Simulation summary

Within r2SCAN meta-GGA, an O atom (bonded to 1 In and 3 Zn; 3.26 Å from the defect) at interstitial H (charge -1; as H on metal; nearest metals In at 1.9 Å, Ga at 2.0 Å, Zn at 2.6 Å, Ga at 3.1 Å and Zn at 3.4 Å) in InGaZnO4 (amorphous) (remark: such values missed their lab check; a learned potential made the glass; usually not the lowest form at this charge) is found to have a ¹⁷O quadrupolar coupling constant C_Q of 1.23 MHz and a η (EFG) of 0.14.
Within HSE06 on r2SCAN+rVV10 geometries, a free-standing (011) film of 8 cation layers cut from non-polar orthorhombic (Pbcn) Hf0.5Zr0.5O2 (indexed on a 4.9 × 5.7 × 5.2 Å cell, Hf and Zr in alternate planes, bare) (remark: this method missed its lab check; the k-mesh can miss a band edge) is found to have an IE from the bulk valence band edge (higher-E_vac face) of 8.77 eV and an ionisation potential from the bulk valence band maximum at the lower-vacuum-level face of 8.48 eV.
A vacant O site in quartz (SiO2) (P3221) (charge +1, spin 1/2, about C1 symmetry, nucleus: Si with 4 O at 1.58 to 1.82 Å, part of the defect, 4.45 Å from the atom with the most spin) was studied in PBEsol on HSE06 geometries (remark: this charge is never the stable one), where its net spin within the atom's Voronoi cell equals 0.002 electrons.
The vacancy–F complex (Vac(O)–F(O)) in ferroelectric orthorhombic HfO2 (most stable configuration of each charge state) was studied in HSE06 hybrid DFT (remark: not checked against measurements), where its defect relaxation volume for q = 0 equals -0.7 Å3.
Within r2SCAN meta-GGA, a Ga atom (neighbours O at 1.84, 1.88 and 1.89 Å; H at 1.86 Å; nearest metal Ga at 2.67 Å; 1.53 Å from the defect) at an O vacancy holding one H (charge 0; as H on metal; the missing O was bonded to 3 Ga; nearest metals Ga at 1.5 Å, Ga at 1.8 Å, Ga at 2.1 Å, Ga at 3.2 Å and Ga at 3.7 Å) in amorphous gallium-zinc oxide (5:1 Ga:Zn) (remark: not checked against measurements; a learned potential made the glass; this method's Ga and In couplings were 30 to 70% too small in two measured radicals; the isotropic part lacks core polarization; this form is never the stable one in HSE06) is found to have an isotropic hyperfine parameter for ⁶⁹Ga of 660 MHz, a gallium-69 principal hyperfine value of least magnitude of 617 MHz, an intermediate-magnitude principal value of the ⁶⁹Ga hyperfine tensor of 625 MHz and a largest-magnitude principal value of the ⁶⁹Ga hyperfine tensor of 738 MHz.
Within r2SCAN+rVV10, (La, Ga) co-substituted perovskite SrTiO3 (2 La on Sr sites and 2 Ga on Ti sites per 8 formula units) (one quasi-random cell, stress-free, space group Amm2) (remark: not checked against measurements; its symmetry isn't settled) is found to have a mean distance between lanthanum and its coordinating neighbours of 2.656 angstrom, a length of the shortest bond to any lanthanum atom of 2.465 angstrom, an effective number of nearest neighbors around La of 10.7, a maximum deviation of lanthanum from its ideal crystallographic position of 0.12 angstrom, a mean distance between strontium and its coordinating neighbours of 2.726 angstrom and a length of the shortest bond to any strontium atom of 2.550 angstrom.
the gas-phase ligand exchange Ir(MeCp)(chd) + AlCl3 → Ir(chd)Cl + Al(MeCp)Cl2 (chd: 1,3-cyclohexadiene) was studied in r2SCAN-D4//ωB97X-D3(BJ) (remark: not checked against measurements), where its reaction enthalpy ΔHr (298 K) equals 136.0 kJ/mol.
the reaction MoOCl4* + SiH3* → MoOCl3* + SiH3Cl* on Si-terminated Mo3Si(110) was studied in harmonic transition-state theory on optB88-vdW//rev-vdW-DF2 (remark: the same calculation in rev-vdW-DF2 missed its lab check on barriers; further bonds break past the saddle), where its log10 of the site-normalized forward rate constant in s⁻¹ at unit coverages, 200 °C equals 7.1, its log10 of the site-normalized forward rate constant in s⁻¹ at unit coverages, 300 °C equals 8.2, its log10 of the site-normalized forward rate constant in s⁻¹ at unit coverages, 400 °C equals 9.0 and its log10 of the reverse rate constant in s⁻¹ at 300 °C, per site at unit coverages equals 4.0.
Within PBE0-D3(BJ)/SMD//B3LYP-D4, Si–Si bond cleavage in the silicon cluster model SiH2(SiH3)-SiH3 by HF with HCl in aqueous solution (3 additional explicit water molecules, 1 M preassociated etchant, direct pathway without adduct formation) (remark: this method missed its lab check; the change with temperature is unreliable) is found to have a per-bond log10 TST rate (rate in s⁻¹) for 1 M preassociated etchant at T = 80 °C of -8.5.
One impact of a neutral 25 eV He atom on clean W(100) (incident along the normal, on a line that passes 1.46 Å from W at the top and 1.59 Å from W at the top, slab at 0 K) was studied in RPBE molecular dynamics (remark: not checked against measurements; the slab relaxed to another structure in this functional; one trajectory, not a mean), where its final kinetic energy of the scattered He atom equals 17.23 eV and its scattered He energy normalized to its incident energy equals 68.9 %.
A Si atom (in SiH3; bonded to 3 H, and to 3 Cu of the surface; one of 2 alike) of reacted Si2H6 (split into 2 × SiH3 (on Cu)) on clean Cu(111) (adsorbed at an areal density of 1.14/nm²) was studied in r2SCAN ΔSCF on r2SCAN+rVV10 geometries (remark: its lab check passed, but had no case like this; other products may be lower), where its binding energy of the Si 2p3/2 photoemission line (zero at the Fermi level, calibrated using one measured line) equals 99.59 eV.
Within ωB97M-V//ωB97X-D3(BJ), the bimolecular gas-phase addition step Si2H6 + WO2Cl2 → WO(SiH3O)(SiH3)Cl2 (remark: not checked against measurements) is found to have an enthalpy barrier at 298 K with respect to the free reactants on the singlet potential energy surface of 112.0 kJ/mol.